Computed values

O vacancy near where SiO2 meets the (11-20) face of 4H-SiC, 3.9 Å into the amorphous SiO2 from interface 1, at a site bonded to 2 Si | r2SCAN meta-GGA (remark: one site in one model; shallow levels aren't counted) | stable charge across the gap of 4H-SiC: 0.00 e